Computed values

Within HSE06 (partly with r2SCAN force constants) + T-matrix and Boltzmann transport, a B substitutional on In (B$_{\mathrm{In}}$) in w-InN (defect charge +1, spin moment 1 μ$_{B}$, off-site B configuration, n$_{def}$ = 1×10²⁰ cm⁻³, scattering by free carriers excluded) (remark: the same calculation in r2SCAN missed its lab check on dopants that give free carriers; the defect's scattering is probably a little low; leaves out scattering by the defect's spin or reorientation; from a small supercell, whose images affect the defect strongly) is found to have a lattice thermal conductivity perpendicular to the c axis at room temperature of 48.0 W/m·K and a κ$_{ph}$(300 K) along c of 54.3 W/m·K.
Within DFT-HSE06, an O vacancy near the interface of SiO$_{2}$ on Si-strained Si$_{0.5}$Ge$_{0.5}$(001) (interface 1, 5.6 Å into a-SiO$_{2}$, site CN = 2 (Si), ε$_{F}$ at VBM of Si$_{0.5}$Ge$_{0.5}$, μ set by the O$_{2}$ molecule) (remark: one site in one model; not checked against measurements) is found to have an E$_{f}$ (q = 0) of 5.84 eV.
a free-standing 2H-WSe$_{2}$ monolayer containing Te_Se next to V_Se in the opposite Se sublayer was studied in dielectric-dependent range-separated hybrid r2SCAN, where its preferred charge state when the Fermi level lies at the middle of the band gap equals 0.00 e, its maximum stable defect charge q$_{max}$ equals 0.00 e and its lower limit of the stable charge-state range equals -1 e.
an O vacancy with added N near the interface of amorphous SiO2 on amorphous InGaZnO4 (model 2) (6.6 Å into the amorphous InGaZnO4 from interface 1) was studied in HISS (remark: one site in one model; shallow levels aren't counted; the passivant doesn't stay bonded at the defect; the defect moves or rebonds away from this site; includes a wider rearrangement of the stack; a more oxidized form may be more stable), where its preferred charge state for a Fermi level at the valence band top of amorphous InGaZnO$_{4}$ equals 5 e.
Within DFT-r2SCAN, substitutional As on the Ga site at the Ga-core 30° Shockley partial in GaP [F$\bar{4}$3m, cubic] (Burgers vector 1/6⟨112⟩, line along ⟨110⟩, glide plane (111), core structure: glide set, with its core atoms paired along the line, one defect per 15.4 Å of line) is found to have an As nearest-neighbour distance at the dislocation core (q = +2) of 2.31 Å, a net atomic charge of As at the dislocation core from Löwdin population analysis, charge state +2 of 0.28 e, a distance of the lowest-energy site from the dislocation core centre, charge state +2 of 0.8 Å and an excess Voronoi cell volume in the defect-free core at its preferred segregation site (charge state +2) of 1.2 %.
A Zn atom (neighbours O at 1.92, 2.12 and 2.13 Å; H at 1.72 Å; nearest metal Zn at 2.97 Å; 1.72 Å from the defect) at an O vacancy with one H 4.3 Å away (charge -1; as H on metal; the missing O was bonded to 2 In and 2 Zn; the metals nearest to the vacant site are In at 1.7 Å, Zn at 1.9 Å, Zn at 2.0 Å, Zn at 2.6 Å and Zn at 3.3 Å) in a-In–Ga–Zn–O with cation ratio In:Ga:Zn = 1:1:2 was studied in DFT-r2SCAN (remark: not checked against measurements; a learned potential made the glass; it may ionize in a larger cell; metals trap two of the electrons, and in HSE06 such forms are almost never as stable as charge +1; includes a lasting rearrangement of the glass; without the cell's charged background, about 0.2 eV higher per unit of positive charge; with the core hole its sign may differ), where its initial-state contribution to the Zn 1s binding energy shift from the average over Zn atoms in the defect-free film equals 0.22 eV and its initial-state Zn 1s core-level binding energy shift relative to the same atom in the defect-free structure equals 0.18 eV.
C on As's site next to a vacancy of As in zinc-blende GaAs [F-43m] (net spin 0 μB at charge 0 and 1 μB at charge -1, in a metastable form at charge 0) was studied in DFT-HSE06 (remark: one charge is never the lowest (negative U); such values missed their lab check), where its FWHM at 0 K of the luminescence from hole capture by a centre of charge -1 equals 0.13 eV.
HCOOH* → HCOO* + H* on Rh(211) at a MeCp precoverage of 1.7 nm⁻² (cell cross-section 1.78 nm^2) was studied in r2SCAN+rVV10//rev-vdW-DF2 (remark: not checked against measurements; the layer has a lower arrangement that the search missed; the slab's lower magnetic state isn't used), where its reaction energy with each species adsorbed separately equals -1.13 eV.
Within r2SCAN+rVV10 with HSE06 band edges, vanadium (V, which isn't a vacancy) on Mg's site in Mg3CdTe4 [P-43m] (an ordered alloy, in the growth that favours it most, with chemical potentials relative to the elements of -0.25 eV for V and -1.02 eV for Mg) (remark: not converged with the cell's size; not checked against measurements) is found to have an E$_{f}$(q = +2, E$_{F}$ = E$_{VBM}$) of 0.17 eV.
the cleavage of the Si–Br bond in Si(SiH$_{3}$)$_{3}$–Br (a cluster model of halogen-etched silicon) by HF in aqueous solution (associative pathway, 3 additional explicit waters, etchant concentration 1 mol/L) was studied in B3LYP-D4/C-PCM (remark: this method missed its lab check), where its Gibbs free energy at 25 °C of the upper point relative to the lower point (points taken from the ωB97M-V barrier) equals 40.6 kJ mol⁻¹.
Within DFT-r2SCAN, Ag at the Σ3 (112)[1-10] symmetric tilt grain boundary (coherent twin) in bcc W (substituting for W, 2.71 solute atoms per nm²) is found to have a minimum Ag–W separation of 2.72 Å, a Bader-analysis charge state of the silver solute (negative = electrons gained) of -0.53 e and an expansion normal to the boundary relative to the clean boundary of 0.01 Å.
Within HISS, a C dangling bond with three Si neighbors and an added Br atom near the polar 4H-SiC/SiO$_{2}$ interface (interface 2 (SiO$_{2}$ on the carbon face, (000$\bar{1}$), of 4H-SiC), 0.9 Å into the 4H-SiC) (remark: one site in one model; shallow levels aren't counted; a lower structure may be missing; its depth differs with its charge) is found to have a favored charge state with the Fermi energy at the 4H-SiC VBM of 1 e and a q at E$_{F}$ = E$_{CBM}$ (4H-SiC) of 0.00 e.
Within DFT-PBEsol, the band of the antisymmetric C-H stretch of CH3 bonded to N (mixed with the symmetric C-H stretch of CH3 bonded to C; the lower in wavenumber of 2 such; one mode per cell) at the reacting site after the step O-H* + (O)2Hf(NEtMe)2* → (O)3Hf(NEtMe)* + HNEtMe (earlier: Hf(NEtMe)4 binds at O-H and loses NEtMe as HNEtMe, then the grafted group loses NEtMe as HNEtMe to another O-H) on amorphous SiO2 with 4.1 OH per nm² (1.5 nm² cell) (remark: not checked against measurements; one small patch, and a learned potential made the glass; the product may have lower forms) is found to have a surface-normal component of the infrared intensity per cell of 0.4 km/mol.
a shorted capacitor of polar (Pca21) Hf0.5Zr0.5O2 (001) between Ti-ended TiN(111) electrodes (8 cation planes thick, ordered alloy, rock-salt TiN strained to fit the film, single domain, polarization counted from cubic fluorite, with Ge in place of all the outermost cations at its top interface, polarized away from the top interface) was studied in spin-polarized r2SCAN+rVV10 on geometries relaxed without spin (remark: the same calculation in HSE06 missed its lab check; an interface reacted; the film became distorted at an interface), where its Φ$_{n}$ (P pointing away from the interface) equals 2.36 eV, its n-type Schottky barrier with polarisation pointing towards the interface equals 0.48 eV, its Φ$_{p}$ (P pointing away from the interface) equals 2.28 eV and its p-type Schottky barrier with polarisation pointing towards the interface equals 4.16 eV.
Tc on Ge's site in rutile GeO2 [P42/mnm] (charge -1, spin 1, about D2h symmetry) was studied in PBEsol on HSE06 geometries, where its total spin-up minus spin-down population of the Ge atoms equals -0.01 electrons, its total spin-up minus spin-down population of the O atoms equals 0.44 electrons and its total spin-up minus spin-down population of the Tc atoms equals 1.57 electrons.
2H-WS$_{2}$:Cl (P63/mmc, [Cl] = 7.7×10²⁰ cm⁻³, 2.08% of S sites) (bulk van der Waals crystal, ordered neutral dopants, lattice fixed at undoped-host r2SCAN+rVV10 values, 3m site, without spin-orbit coupling) was studied in r2SCAN on r2SCAN+rVV10 geometries (remark: not checked against measurements; another form is close in energy, and other methods may prefer it; the band is ill-defined at some k-points), where its carrier group velocity at the Fermi surface divided by that of the pristine host band, corrected for the array's zone folding equals 0.98, its Bloch spectral weight of the unfolded band at the Fermi level E$_{F}$ equals 85 %, its fraction of the band's weight on chlorine at the Fermi surface equals 1.4 % and its projected weight of the undoped band on the atom to be replaced, at the Fermi surface equals 0.5 %.
Within r2SCAN+rVV10, an m-HfO$_{2}$ (111) slab in vacuum (P21/c, 6 cation layers) (bare, doped with 2 N for O and 1 O vacancy per 49 Å² cell, dopants in the second cation layer) (remark: not checked against measurements; includes a lasting rearrangement of the host; includes a move of the O vacancy to the surface) is found to have a dopant-induced mean bond-vector change of cation layer 1 (layers counted from the face near the dopants) of 0.67 Å, a dopant-induced mean bond-vector change of cation layer 2 (layers counted from the face near the dopants) of 0.24 Å, a dopant-induced mean bond-vector change of cation layer 3 (layers counted from the face near the dopants) of 0.06 Å, a dopant-induced mean bond-vector change of cation layer 4 (layers counted from the face near the dopants) of 0.02 Å, a dopant-induced mean bond-vector change of cation layer 5 (layers counted from the face near the dopants) of 0.01 Å and a dopant-induced mean bond-vector change of cation layer 6 (layers counted from the face near the dopants) of 0.01 Å.
a perovskite cell of 8 SrTiO$_{3}$ units with co-substitution of 2 Sr by Ca and 2 Ti by Hf (single SQS, zero stress, space group P1) was studied in r2SCAN+rVV10 (remark: not checked against measurements), where its effective number of nearest neighbors around Sr equals 9.8, its maximum displacement d$_{max}$ of Sr from its ideal site equals 0.19 Å, its average bond length d$_{av}$ of Ti equals 1.946 Å, its shortest Ti bond length equals 1.830 Å, its effective number of nearest neighbors around Ti equals 5.6 and its maximum displacement d$_{max}$ of Ti from its ideal site equals 0.16 Å.
Within DFT (LDA), a parallel bilayer of GeI2 in AbC AbC stacking (sites lettered from the bottom, anions in capitals) (remark: not checked against measurements) is found to have a VBM energy with the top-side vacuum level set to zero of -5.775 eV and an E$_{C}$ − E$_{vac}$,top of -3.888 eV.
One Br atom captured by the Al monovacancy in Al$_{3}$Ru$_{2}$ [I4/mmm, tetragonal] (lowest in energy of the symmetry-distinct Al sites) was studied in DFT-r2SCAN (remark: not checked against measurements; the small cell strains the interstitial, raising its energy), where its log10 of the vacancy concentration per host atom required to trap 50% of the Br at 100 °C equals -82.3, its log10 of the vacancy concentration per host atom required to trap 50% of the Br at 400 °C equals -45.9 and its log10 of the vacancy concentration per host atom required to trap 50% of the Br at 800 °C equals -29.0.
the first intermediate in the aqueous cleavage of the Si-O bond of Si(OH)3-OGe(OH)3 (a cluster model of SiGe's oxide) by HF2⁻ with NH4⁺ (3 further explicit waters, etchant at 1 mol/L, its parts already together, associative path; at this point: adduct) was studied in B3LYP-D4/C-PCM, where its d(Si–O) for the bond to the leaving group equals 1.786 Å, its silicon–fluorine distance in the new bond equals 1.736 Å and its ∠(new bond, bond to LG) equals 179 degrees.
S at an interstitial site (S$_{\mathrm{i}}$) in Si$_{3}$Ti$_{5}$ [P6$_{3}$/mcm, hexagonal] (S$_{2}$ partial pressure of 1 bar, provided no compound precipitates) was studied in r2SCAN+rVV10 on rescaled r2SCAN geometries (remark: not checked against measurements; beyond the dilute limit, so only a formal value), where its log10 of the sulfur solubility (atoms per host atom) at 100 °C equals 47.2, its log10 of the sulfur solubility (atoms per host atom) at 400 °C equals 23.5 and its log10 of the sulfur solubility (atoms per host atom) at 800 °C equals 12.6.
gaseous MeOCH2CH2OMe (name: 1,2-dimethoxyethane) was studied in binary-encounter-Bethe (BEB) theory on G0W0 levels//ωB97X-D3(BJ) (remark: this method missed its lab check), where its total electron ionization (EI) cross-section maximum equals 15.0 Å².
Within DD-r2SCAN, the O–vacancy complex (O$_{\mathrm{C}}$–Va$_{\mathrm{C}}$) in 4H-CSi (first defect on the hexagonal (h) and second on the cubic (k) C site, net magnetic moment 1 μB when the charge is +1 and 0 μB when it is 0) (remark: such values missed their lab check) is found to have a reorganization energy in charge state +1, from the optimized geometry of charge state 0 of 0.50 eV, an electron–phonon coupling strength (Huang–Rhys factor) in charge state +1, from the geometry of charge state 0 of 10, an effective harmonic phonon energy of the q = +1 potential energy curve in the +1/0 configuration coordinate diagram of 44 meV, a reorganization energy in charge state 0, from the optimized geometry of charge state +1 of 0.56 eV, an electron–phonon coupling strength (Huang–Rhys factor) in charge state 0, from the geometry of charge state +1 of 10 and an effective harmonic phonon energy of the q = 0 potential energy curve in the +1/0 configuration coordinate diagram of 51 meV.